compound & symmetry & case & theory & remark & average electron effective mass [m0] \\
\hline
Mg$_3$Zn$_2$Se$_2$Te$_3$ & Imm2 & - & DFT-PBEsol & - & 0.15 \\
SrAg2SnS3Se & P1 & - & DFT-r2SCAN & - & 0.29 \\
C$_2$H$_4$N$_2$S$_2$ & P2$_1$/c & - & rVV10 & - & 1.35 \\
InSiTe$_3$ & - & 2D form & DFT (LDA) & - & 0.29 \\
CsAl$_5$S$_8$ & C2/m & - & DFT-r2SCAN & - & 0.60 \\
BiNbO4 & P-1 & -0.5% biaxial strain in the (010) plane & DFT-r2SCAN & doubtful & 1.04 \\
LaSbO$_4$ (lanthanum orthoantimonate) & I4$_1$/a & - & DFT-r2SCAN & - & 0.48 \\
Al$_4$BP$_5$ & I-4m2 & - & DFT-r2SCAN & - & 0.38 \\